DFT results

r2SCAN+rVV10 gives a (301) slab of tetragonal thallium monosulfide (I4/mcm) a γ_surf of 0.4 J/m2.
r²SCAN gives a (20-21) slab of chromium arsenide (CrAs) (P63/mmc) a γ_surf of 1.5 J/m2.
r²SCAN predicts that a (001) slab of S1 Te2 Y6 (P21/c) has a γ_surf of 0.9 J/m2.
r2SCAN+rVV10 gives a (110) slab of Ga1 O4 Sc1 Zn1 (P4322) a γ_surf of 1.4 J/m2.
r²SCAN predicts that a (510) slab of Fe7 Ge3 (C2/m) has a γ_surf of 1.4 J/m2.
r2SCAN+rVV10 gives the (102) surface of CdBeS2 (I-42d) a γ_surf of 0.7 J/m2.
r²SCAN gives a (211) slab of Ni3 Sb4 Zr3 (I-43d) (no spin) (remark: may be polar) a γ_surf of 1.3 J/m2.
r2SCAN+rVV10 predicts that a (13-3) slab of Cd3 In2 S6 (Cm) has a γ_surf of 0.6 J/m2.